Simulation summary

solid C9H27Ge3P (SMILES [CH3][Ge]([CH3])([CH3])[P]([Ge]([CH3])([CH3])[CH3])[Ge]([CH3])([CH3])[CH3]), molecular crystal, space group P21/c, 4 formula units per primitive cell, hypothetical packing copied from the Si analogue | PBE0-D4//rev-vdW-DF2 (remark: the same calculation in rev-vdW-DF2 missed its lab check on differences between like compounds) | ΔH_subl at T = 298 K: 81.6 kJ mol⁻¹
solid Lu(C2H12B2N)3(thf) (C2H12B2N has SMILES [BH3-][N+]([BH3-])(C)C), molecular crystal, space group P21/c, 4 formula units per primitive cell | r²SCAN+rVV10//rev-vdW-DF2 (remark: the same calculation in rev-vdW-DF2 missed its lab check on differences between like compounds) | ΔH_subl at T = 298 K: 151.1 kJ mol⁻¹
solid C9H18N3O6Sb (SMILES CN(C)C(=O)[O][Sb]([O]C(=O)N(C)C)[O]C(=O)N(C)C), molecular crystal, space group P21/c, 4 formula units per primitive cell | r²SCAN-D4//rev-vdW-DF2 (remark: the same calculation in rev-vdW-DF2 missed its lab check on differences between like compounds) | ΔH_subl at T = 298 K: 135.0 kJ mol⁻¹
solid Ir(C5Me5)(cod), molecular crystal, space group P21/c, 4 formula units per primitive cell, hypothetical packing copied from the Co analogue | rev-vdW-DF2 (remark: this method missed its lab check on differences between like compounds; this functional's sublimation energies depend on the pseudopotentials) | ΔH_subl at T = 298 K: 107.5 kJ mol⁻¹
solid Ni(tmeda)(acac)2, molecular crystal, space group Pc, 2 formula units per primitive cell | PBE0-D4//rev-vdW-DF2 (remark: the same calculation in rev-vdW-DF2 missed its lab check on differences between like compounds) | ΔH_subl at T = 298 K: 98.9 kJ mol⁻¹